PdGeTe (space group No. 198), neutral palladium-site vacancy, 24-atom cell, chemical potentials of the pure elements by HSE06 hybrid DFT (remark: doubtful: it includes the strain energy of another functional's geometry) => defect formation enthalpy ΔH_f 2.3 eV
ordered AlSb0.5As0.5 (space group No. 65) by DFT (PBEsol) => E_form -0.2 eV/atom